DFT results

| Crystal | Space group | Functional | Alloy formation enthalpy from the P2/m parent compounds K2ScInO4 and Cs2ScInO4 [meV atom⁻¹] |
|---|---|---|---|
| InScKCsO4 | P-1 | GGA-PBEsol | 20.17 |